DFT results

Tl2TiO5 (#62)
functional: r2SCAN+rVV10
bulk modulus B: 131 GPa

Li2SrGe (#59)
functional: DFT (r2SCAN)
bulk modulus B: 29 GPa